Calculated properties

Task: estimate the r²SCAN+rVV10 result for a rearranged form of hydroxylated hexagonal La2O3(0001), with OH, after replacing 10.0 OH per nm² by F (1.20 nm² cell) (remark: a rebuilt layer, which a real surface needn't reach; from a provisional projection).
Answer: mean ICOHP for F-La pairs where the added F binds to 3 La -2.52 eV and mean F-La bond order (ICOBI) for added F bonded to 3 La 0.28